Computed values

r2SCAN+rVV10//rev-vdW-DF2 predicts that Al(CH$_{3}$)$_{3}$(ads) → Al(CH$_{3}$)$_{2}$(ads) + CH$_{3}$(ads) on Al$_{3}$Ta(110) (Al termination, F precoverage 15.1 nm⁻²) (cell cross-section 1.4 nm^2) (remark: the same calculation in rev-vdW-DF2 missed its lab check on clean surfaces' barriers; the layer has a lower arrangement that the search missed; the surface itself rearranges; counts from the reactant's rearranged layer; the top may be too high, as its layer is in a higher form than the reactant's; the search may have missed a lower arrangement of the layer; may include a further rebuilding of the surface; the path may rise further; any barrier to entering the layer is left out; only an estimate, as no saddle converged) has an E$_{a}$,app (from the gas-phase reactant) of -0.92 eV. RPBE//rev-vdW-DF2 predicts that the reaction Ir(CH2CHCHCH2)(Cp)* → Ir(cyclo[CCHCHCHCH])(CH2CHCHCH2)* + H* on Ir(211) precovered with 7.7 NH per nm² (1.82 nm² cell) (remark: any barrier to entering the layer is left out) has an E$_{a}$,app (from the gas-phase reactant) of 2.15 eV. RPBE//rev-vdW-DF2 predicts that the reaction SiCl4* → SiCl3* + Cl* on Si-terminated C54-TiSi2(111) precovered with 10.3 Cl per nm² (1.36 nm² cell) (remark: the layer has a lower arrangement that the search missed; the barrier may be too high, as the path starts above the reactants' lowest state; the surface itself rearranges; counts from the reactant's rearranged layer; the top may be too high, as its layer is in a higher form than the reactant's; may include a further rebuilding of the surface; the barrier may be too low, as DFT didn't follow the whole path) has an E$_{a}$,app (from the gas-phase reactant) of 2.91 eV. optB88-vdW//rev-vdW-DF2 predicts that the CH$_{3}$OH* → CH$_{2}$OH* + H* step on the (10$\bar{1}$5) facet of Ru precovered with 1.2 DMPD per nm² (1.69 nm² cell, dmpd: 2,4-dimethylpentadienyl) (remark: the same calculation in rev-vdW-DF2 missed its lab check on clean surfaces' barriers; any barrier to entering the layer is left out) has an E$_{a}$,app (from the gas-phase reactant) of -0.42 eV. r2SCAN+rVV10//rev-vdW-DF2 predicts that surface Al(C$_{2}$H$_{5}$)$_{3}$ splitting into Al(C$_{2}$H$_{5}$)$_{2}$ and C$_{2}$H$_{5}$, all adsorbed, on Al/Sc-terminated Al$_{3}$Sc(111) precovered with 2.5 C5H5 (Cp) per nm² (cell cross-section 2.03 nm^2) (remark: the same calculation in rev-vdW-DF2 missed its lab check on clean surfaces' barriers; any barrier to entering the layer is left out) has an E$_{a}$,app (from the gas-phase reactant) of -0.80 eV. r2SCAN+rVV10//rev-vdW-DF2 gives the reaction Ni(iPr-amd)2* → Ni(iPr-amd)* + iPr-amd* on Ni/Si-terminated NiSi(010) (axes b < a < c) (iPr-amd: N,N'-diisopropylacetamidinate) (remark: the same calculation in rev-vdW-DF2 missed its lab check) an E$_{a}$,app (from the gas-phase reactant) of -3.77 eV. r2SCAN+rVV10//rev-vdW-DF2 predicts that the surface step Si$_{3}$H$_{8}$* → SiH$_{3}$SiHSiH$_{3}$* + H* on the Ni termination of δ-Ni$_{2}$Si(100) (cell axes b < a < c) covered beforehand with 5.7 CO per nm² (cell cross-section 1.05 nm^2) (remark: the same calculation in rev-vdW-DF2 missed its lab check on clean surfaces' barriers) has an E$_{a}$,app (from the gas-phase reactant) of -1.21 eV and a change in transition-state energy from the clean surface, with both energies relative to the gas of 2.21 eV. RPBE//rev-vdW-DF2 gives SiClI$_{3}$* → SiI$_{3}$* + Cl* on Co/Si-terminated CoSi$_{2}$(110) (remark: a lower path, on which other bonds change too, may exist) an E$_{a}$,app (from the gas-phase reactant) of 0.65 eV. rev-vdW-DF2 predicts that the reaction MoO2(acac)2* → MoO2(CH3C(O)CC(CH3)O)(acac)* + H* on Mo(110) precovered with 1.1 acac per nm² (1.75 nm² cell, acac: acetylacetonate) (remark: this method missed its lab check on clean surfaces' barriers; the barrier may be far too high, as the path may not begin at the reactant's lowest pose; the search may have missed a lower arrangement of the layer) has an E$_{a}$,app (from the gas-phase reactant) of -5.37 eV. RPBE//rev-vdW-DF2 predicts that the reaction Rh(CH2CHCHCH2)(Cp)* → Rh(CH2CHCHCH2)* + (Cp)* on Rh(111) precovered with 12.7 H per nm² (cell cross-section 1.57 nm^2) has an E$_{a}$,app (from the gas-phase reactant) of 0.44 eV and a change in transition-state energy from the clean surface, with both energies relative to the gas of 1.04 eV. r2SCAN+rVV10//rev-vdW-DF2 gives surface Ni(CO)$_{4}$ splitting into Ni(CO)$_{3}$ and CO, all adsorbed, on Al/Ni-terminated NiAl(110) precovered with 10.7 H per nm² (cell cross-section 0.94 nm^2) (remark: the same calculation in rev-vdW-DF2 missed its lab check on clean surfaces' barriers; the saddle has no imaginary mode on a rigid slab; the layer rearranges into a higher form than its reference, and a lower one may exist; any barrier to entering the layer is left out) an E$_{a}$,app (from the gas-phase reactant) of -0.58 eV. RPBE//rev-vdW-DF2 predicts that the transfer of one hydrogen atom from Rh(CH$_{2}$CHCH$_{2}$)(CO)$_{2}$* to the surface, leaving Rh(CH$_{2}$CHCH)(CO)$_{2}$*, on Al/Rh-terminated RhAl(110) with Rh preadsorbed at an areal density of 15.8 nm⁻² (cell cross-section 1.01 nm^2) has an E$_{a}$,app (from the gas-phase reactant) of -1.45 eV and a change in transition-state energy from the clean surface, with both energies relative to the gas of -1.33 eV. RPBE//rev-vdW-DF2 predicts that Si$_{3}$H$_{8}$* → SiH$_{3}$SiH$_{2}$* + SiH$_{3}$* on Si-terminated NiSi$_{2}$(111) with 7.8 CO nm⁻² preadsorbed (cell cross-section 1.15 nm^2) (remark: the layer has a lower arrangement that the search missed; counts from the reactant's rearranged layer; the top may be too high, as its layer is in a higher form than the reactant's; the layer is metastable; only an estimate, as no saddle converged) has an E$_{a}$,app (from the gas-phase reactant) of 2.93 eV and a change in transition-state energy from the clean surface, with both energies relative to the gas of 1.58 eV. RPBE//rev-vdW-DF2 gives the reaction Pt(CH3)3(Cp)* → Pt(CH3)2(Cp)* + CH3* on Si-terminated PtSi(011) (axes b < a < c) precovered with 3.8 CH3 per nm² (cell cross-section 1.58 nm^2) (remark: the saddle is mainly another motion than the bond's breaking) an E$_{a}$,app (from the gas-phase reactant) of 1.11 eV. RPBE//rev-vdW-DF2 gives the reaction Zr(CH3O)(MeCp)2(CH3)* → Zr(cyclo[C(CH3)CHCCHCH])(CH3O)(MeCp)(CH3)* + H* on Al-terminated D023-ZrAl3(110) an E$_{a}$,app (from the gas-phase reactant) of 1.29 eV. rev-vdW-DF2 predicts that dissociation of adsorbed SiH$_{3}$Cl into SiH$_{2}$Cl* and H* on Si-terminated MoSi$_{2}$(112) (tetragonal phase) bearing 9.7 CO per nm² (cell cross-section 1.24 nm^2) (remark: this method missed its lab check on clean surfaces' barriers; the layer has a lower arrangement that the search missed; the surface itself rearranges; counts from the reactant's rearranged layer; the top may be too high, as its layer is in a higher form than the reactant's; may include a further rebuilding of the surface; the top lies below the separated reactants or products) has an E$_{a}$,app (from the gas-phase reactant) of 0.87 eV and a change in transition-state energy from the clean surface, with both energies relative to the gas of 0.88 eV. RPBE//rev-vdW-DF2 predicts that the step Al(CH$_{3}$CH(CH$_{2}$)CH$_{3}$)3* ⟶ Al(CH$_{3}$CH(CH$_{2}$)CH$_{3}$)2* + CH$_{3}$CH(CH$_{2}$)CH$_{3}$* over Al-terminated RuAl(100) bearing 13.6 × 10¹⁴ O atoms cm⁻² (cell cross-section 1.61 nm^2) (remark: the layer has a lower arrangement that the search missed; the saddle has no imaginary mode on a rigid slab; the surface itself rearranges; the layer rearranges into a lower form than its reference; the search may have missed a lower arrangement of the layer; may include a further rebuilding of the surface) has an E$_{a}$,app (from the gas-phase reactant) of -0.16 eV. RPBE//rev-vdW-DF2 predicts that the reaction SiH$_{3}$N(CH$_{3}$)$_{2}$* → N(CH$_{3}$)$_{2}$* + SiH$_{3}$* on Co/Si-terminated CoSi(100) precovered with 0.6 iPr-dad per nm² (1.56 nm² cell, iPr-dad: 1,4-diisopropyl-1,4-diazabutadiene) (remark: only an estimate, as no saddle converged) has an E$_{a}$,app (from the gas-phase reactant) of 0.21 eV. rev-vdW-DF2 gives the reaction H2O* → OH* + H* on Ru/Si-terminated CsCl-type RuSi(110) precovered with 13.4 O per nm² (0.97 nm² cell) (remark: this method missed its lab check on clean surfaces' barriers; the layer has a lower arrangement that the search missed; the surface itself rearranges; the layer rearranges into a higher form than its reference, and a lower one may exist; may include a further rebuilding of the surface; any barrier to entering the layer is left out) an E$_{a}$,app (from the gas-phase reactant) of 0.17 eV. RPBE//rev-vdW-DF2 predicts that Si$_{2}$Cl$_{6}$* ⟶ SiCl$_{2}$SiCl$_{3}$* + Cl* on a 19.1 nm⁻² Ir-precovered, Si-terminated IrSi(011) surface (b < a < c) (cell cross-section 1.57 nm^2) (remark: the surface itself rearranges; the saddle is mainly another motion than the bond's breaking) has an E$_{a}$,app (from the gas-phase reactant) of 0.98 eV. RPBE//rev-vdW-DF2 gives C$_{2}$H$_{6}$* dissociation to 2 CH$_{3}$* on Pt(111) an E$_{a}$,app (from the gas-phase reactant) of 2.86 eV. rev-vdW-DF2 predicts that the reaction TiBr4* → TiBr3* + Br* on Al-terminated Al3Ti(110) precovered with 3.6 CH3CH(CH2)CH3 per nm² (1.4 nm² cell) (remark: this method missed its lab check on clean surfaces' barriers; the layer rearranges into a higher form than its reference, and a lower one may exist) has an E$_{a}$,app (from the gas-phase reactant) of 0.37 eV.